Calculations on the gas-phase reaction Mo(acac)3 → Mo(CH3C(O)CHC(CH2)O)(acac)2 + H (acac: acetylacetonate) with r²SCAN+rVV10//PBE0-D3(BJ) (remark: not checked against measurements) yield a heat of reaction, ΔH, at 298 K of 327.6 kJ mol⁻¹.
Calculations on the gas-phase reaction RhF3 + SiH4 → RhHF2 + SiH3F with CCSD(T)//PBE0-D3(BJ) (remark: not checked against measurements; the program warned about an electronic state; a large T1 diagnostic) yield a ΔrH(298 K) of -235.0 kJ mol⁻¹.